Simulation summary

At the HSE06 level, orthorhombic HfRbCsO3 (space group Pnma, no. 62) (temperature: 300) shows a maximum directional lattice thermal conductivity κ_lat at T = 300 K (BTE with HSE06 force constants) of 1.98 W/m-K, an average isotopically pure lattice thermal conductivity at 300 K (BTE, HSE06) of 1.19 W/m-K, a Γ_4ph/Γ_total of heat-carrying modes (300 K, BTE, HSE06) of 15.9 %, a phonon mean-free-path at a normalised accumulated thermal conductivity of 0.5 at 300 K (Peierls–Boltzmann equation, HSE06) of 2.4 nm, a lattice thermal conductivity κa at 300 K (Boltzmann transport, HSE06 hybrid functional) of 0.83 W/m-K and a bb component of the lattice thermal conductivity tensor at 300 K (BTE with HSE06 force constants) of 1.98 W/m-K.

According to HSE06, tetragonal Cd2CuTlSb2S6 (space group I-42m, no. 121) (temperature: 300) has a maximum directional lattice thermal conductivity κ_lat at T = 300 K (BTE with HSE06 force constants) of 0.47 W/m-K, an average isotopically pure lattice thermal conductivity at 300 K (BTE, HSE06) of 0.43 W/m-K, a Γ_4ph/Γ_total of heat-carrying modes (300 K, BTE, HSE06) of 21.9 %, a phonon mean-free-path at a normalised accumulated thermal conductivity of 0.5 at 300 K (Peierls–Boltzmann equation, HSE06) of 3.3 nm, a lattice thermal conductivity κa at 300 K (Boltzmann transport, HSE06 hybrid functional) of 0.40 W/m-K and a bb component of the lattice thermal conductivity tensor at 300 K (BTE with HSE06 force constants) of 0.40 W/m-K.

At the HSE06 level, orthorhombic Ta2HfON4 (space group Cmcm, no. 63) (temperature: 300, grain: 20) shows a maximum directional lattice thermal conductivity κ_lat at T = 300 K (BTE with HSE06 force constants) of 8.74 W/m-K, an average isotopically pure lattice thermal conductivity at 300 K (BTE, HSE06) of 7.75 W/m-K, a Γ_4ph/Γ_total of heat-carrying modes (300 K, BTE, HSE06) of 13.9 %, a phonon mean-free-path at a normalised accumulated thermal conductivity of 0.5 at 300 K (Peierls–Boltzmann equation, HSE06) of 55.3 nm, a lattice thermal conductivity κa at 300 K (Boltzmann transport, HSE06 hybrid functional) of 8.74 W/m-K and a bb component of the lattice thermal conductivity tensor at 300 K (BTE with HSE06 force constants) of 7.30 W/m-K.

According to HSE06, trigonal Nb6Mg3O11 (space group P-3m1, no. 164) has a maximum directional lattice thermal conductivity κ_lat at T = 300 K (BTE with HSE06 force constants) of 20.92 W/m-K.